DFT results

Within RPBE on rescaled r²SCAN geometries, a free-standing 0.63 nm diameter [110] nanowire of Os2Al3 (I4/mmm) (10 atoms per repeat, as Al6Os4, 300 K, current along the wire) (remark: not checked against measurements; functionals differ widely on its moments) is found to have a ballistic conductance of 3.03 G₀, a ballistic conductance per unit area of 0.737 ×10¹⁵ S/m², a ballistic conductance per unit area relative to bulk of 1.32 and a ratio of electrical conductivity to that of the bulk for a common constant relaxation time of 1.04.